| compound | case | theory | remark | initial-state contribution to the In 1s binding energy shift from the average over In atoms in the defect-free film [eV] | change in the atom's initial-state In 1s binding energy on introducing the defect [eV] |
|---|---|---|---|---|---|
| amorphous In-Ga-O with In:Ga = 2:1 | In atom (bonded to 7 O; to 6 O without the defect; 3.64 Å from the defect) at interstitial H (charge -1; as a hydroxyl; nearest metals In at 2.5 Å, In at 2.7 Å, In at 2.7 Å, In at 2.7 Å and In at 2.8 Å) | r2SCAN | not checked against measurements; a learned potential made the glass; metals trap two of the electrons, and in HSE06 such forms are almost never as stable as charge +1; includes a lasting rearrangement of the glass; without the cell's charged background, about 0.2 eV higher per unit of positive charge; with the core hole its sign may differ | 0.18 | 0.22 |
| amorphous In-Zn-O with In:Zn = 1:2 | In atom (bonded to 6 O; 3.47 Å from the defect) at an O vacancy holding one H (charge +1; as H on metal; the missing O was bonded to 4 Zn; nearest metals Zn at 1.9 Å, Zn at 1.9 Å, Zn at 2.0 Å, Zn at 2.5 Å and Zn at 3.5 Å) | r2SCAN | not checked against measurements; a learned potential made the glass; without the cell's charged background, about 0.2 eV higher per unit of positive charge; with the core hole its sign may differ | 0.05 | 0.00 |
| amorphous In-Zn oxide (In:Zn = 2:1) | In atom (bonded to 5 O; 3.04 Å from the defect) at interstitial H (charge +1; as a hydroxyl; nearest metals In at 2.5 Å, In at 2.6 Å, Zn at 2.7 Å, In at 2.8 Å and Zn at 2.9 Å) | r2SCAN | not checked against measurements; a learned potential made the glass; without the cell's charged background, about 0.2 eV higher per unit of positive charge; with the core hole its sign may differ | -0.21 | -0.12 |
| a-In–Ga–Zn–O with cation ratio In:Ga:Zn = 4:1:1 | In atom (bonded to 6 O; 3.28 Å from the defect) at an O vacancy with one H 3.5 Å away (charge -1; as H on metal; the missing O was bonded to 2 In and 1 Ga; the metals nearest to the vacant site are In at 1.7 Å, In at 1.8 Å, In at 2.1 Å, In at 3.0 Å and In at 3.6 Å) | r2SCAN | not checked against measurements; a learned potential made the glass; it may ionize in a larger cell; metals trap two of the electrons, and in HSE06 such forms are almost never as stable as charge +1; without the cell's charged background, about 0.2 eV higher per unit of positive charge; with the core hole its sign may differ | -0.28 | 0.09 |
| amorphous In-Ga-O with In:Ga = 1:5 | In atom (bonded to 6 O; 3.76 Å from the defect) at an O vacancy holding one H (charge +1; as H on metal; the missing O was bonded to 3 Ga; nearest metals Ga at 1.9 Å, Ga at 2.1 Å, Ga at 2.4 Å, Ga at 3.4 Å and Ga at 3.6 Å) | r2SCAN | not checked against measurements; a learned potential made the glass; includes a lasting rearrangement of the glass; without the cell's charged background, about 0.2 eV higher per unit of positive charge; with the core hole its sign may differ | -0.13 | 0.25 |
| InGaZnO4 with an amorphous structure | In atom (bonded to 5 O; to 6 O without the defect; 3.03 Å from the defect) at an O vacancy with one H 3.5 Å away (charge -1; as H on metal; the missing O was bonded to 3 In and 1 Zn; the metals nearest to the vacant site are Zn at 1.5 Å, Zn at 1.7 Å, Zn at 1.8 Å, Zn at 2.4 Å and Zn at 3.2 Å) | r2SCAN | not checked against measurements; a learned potential made the glass; metals trap two of the electrons, and in HSE06 such forms are almost never as stable as charge +1; includes a lasting rearrangement of the glass; without the cell's charged background, about 0.2 eV higher per unit of positive charge; with the core hole its sign may differ | -0.03 | 0.06 |
| amorphous In-Ga-Zn oxide (In:Ga:Zn = 3:1:1) | In atom (bonded to 5 O; 3.97 Å from the defect) at an O vacancy with one H 2.2 Å away (charge -1; as H on metal; the missing O was bonded to 2 In and 1 Zn; the metals nearest to the vacant site are In at 1.6 Å, Zn at 1.7 Å, In at 2.4 Å, Ga at 3.3 Å and In at 3.5 Å) | r2SCAN | not checked against measurements; a learned potential made the glass; it may ionize in a larger cell; metals trap two of the electrons, and in HSE06 such forms are almost never as stable as charge +1; without the cell's charged background, about 0.2 eV higher per unit of positive charge; with the core hole its sign may differ | 0.11 | -0.01 |
| amorphous In-Ga-Zn oxide (In:Ga:Zn = 10:1:1) | In atom (bonded to 4 O; to 5 O without the defect; 3.35 Å from the defect) at interstitial H (charge +1; as a hydroxyl; nearest metals In at 2.6 Å, In at 2.6 Å, Zn at 2.7 Å, In at 2.8 Å and In at 3.3 Å) | r2SCAN | not checked against measurements; a learned potential made the glass; without the cell's charged background, about 0.2 eV higher per unit of positive charge; with the core hole its sign may differ | 0.35 | -0.30 |